Calculated properties

formula  space group  system  theory  remark  result
gaseous CrOBr⁺  -  triplet, cation of: bromooxochromium  r2SCAN-D4//ωB97X-D3(BJ)  the singlet is spin-contaminated, so the true gap is probably about twice this; a ground state's spin is unsure  electronic energy of the singlet relative to the triplet 0.27 eV
rutile-type TiO2 with 1 Ca on the Ti sublattice and 2 F on the O sublattice per 16-formula-unit cell  -  lowest arrangement found, stress-free, space group P1, the ideal rutile cell's axes a ≤ b  r2SCAN+rVV10  not checked against measurements; the rutile cell can't hold a distortion that may lower it; the cell is polar, so this may be a frozen ferroelectric's response; undoped rutile TiO2 comes out much too soft; includes local shifts around the defects  ionic polarization from formal charges 3.7 μC/cm²
Me-amd* + SiH2* formation from SiH2N(C(CH3)(NCH3))(CH3)* on a (10-15)-oriented Ru surface  -  Me-amd: N,N'-dimethylacetamidinate  RPBE//rev-vdW-DF2  further bonds break past the saddle; the top lies below the separated reactants or products  activation barrier from the adsorbed reactant -0.03 eV
electron-induced loss of a singly charged hydrogen cation from gas-phase RuH2(PF3)2 leaving neutral RuH(PF3)2 and 2 free electrons  -  -  ωB97M-V//ωB97X-D3(BJ)  not checked against measurements  thermochemical threshold energy at 0 K 16.45 eV
indium gallium zinc oxide  R3m  phosphorus dopant on an indium site (PIn), ordered model, charge +2, no free-carrier scattering, 1e20 defects/cm³, averaged over directions  HSE06 (partly with r2SCAN force constants) + T-matrix and Boltzmann transport  the same calculation in r2SCAN missed its lab check on dopants that give free carriers; the defect's scattering is probably a little low; the real, disordered material conducts heat much less well  lattice thermal conductivity at 200 K 31.5 W/(m K); lattice thermal conductivity at 400 K 14.8 W/(m K); lattice thermal conductivity at 600 K 9.76 W/(m K)
Rh(Me-amd) adsorbed on Si-terminated MnP-type RhSi(011) (axes b < a < c)  -  Me-amd: N,N'-dimethylacetamidinate  RPBE//rev-vdW-DF2  the same calculation in rev-vdW-DF2 missed its lab check  formation energy (against Rh(s), CH4(g), NH3(g) and H2(g)) 4.80 eV
bare molybdenum(110)  -  reaction MoO2Br2 → MoO2Br* + Br* at a full inhibitor layer of acetic acid (bound by AcOH → C2H3O* + O* + ½ H2; 3.9 per nm²), less one molecule per cell,, 1.54 nm² cell, gas at 10 Pa  transition-state theory on r2SCAN+rVV10  not checked against measurements; an unconfirmed saddle; the product can fall back, so it assumes a further step that takes 1 s; with estimated vibrations  log10 of the net rate per site in s⁻¹, ignoring competing reactions (250 °C) 1.6; log10 of the net rate per site in s⁻¹, ignoring competing reactions (400 °C) 1.2; log10 of the net rate per site in s⁻¹, ignoring competing reactions (550 °C) 1.0
ZrO2:Sc (Pca2₁, 6.25% cation-site substitution, 1.56% of O sites vacant for charge balance)  -  (001) film at +3% biaxial strain, one quasi-random Zr30Sc2O63 cell  r2SCAN  not checked against measurements  mean static permittivity (at fixed strain) 30.1; static permittivity normal to the film (at fixed strain) 32.0; mean optical permittivity 4.94; static permittivity along the long axis a (at fixed strain) 22.3; static permittivity along b (at fixed strain) 35.9; static permittivity along the polar axis c (at fixed strain) 32.0